HSE06 run on wurtzite gallium(III) nitride, defect pair of a S-on-N substitution and a Li-on-Ga substitution, most stable configuration of each charge state (remark: not checked against measurements) finished: change in formation energy at a hydrostatic volume change of -1.5% (charge 0) = 219 meV, change in formation energy at a hydrostatic volume change of +1.5% (charge 0) = -223 meV, change in formation energy at -2% biaxial strain in the (001) plane (charge 0) = 473 meV, change in formation energy at +2% biaxial strain in the (001) plane (charge 0) = -556 meV, change in formation energy at -1% strain under uniaxial stress along [100] in the most favourable orientation (charge 0) = 76 meV, change in formation energy at +1% strain under uniaxial stress along [100] in the most favourable orientation (charge 0) = -103 meV
HSE06 run on 4H-carborundum, defect pair of a Ga-on-Si substitution and a Ga-on-Si substitution, most stable configuration of each charge state (remark: the spin is unsure; not checked against measurements) finished: change in formation energy at a hydrostatic volume change of -1.5% (charge 0) = 186 meV, change in formation energy at a hydrostatic volume change of +1.5% (charge 0) = -183 meV, change in formation energy at -2% biaxial strain in the (001) plane (charge 0) = 263 meV, change in formation energy at +2% biaxial strain in the (001) plane (charge 0) = -308 meV, change in formation energy at -1% strain under uniaxial stress along [100] in the most favourable orientation (charge 0) = -72 meV, change in formation energy at +1% strain under uniaxial stress along [100] in the most favourable orientation (charge 0) = -129 meV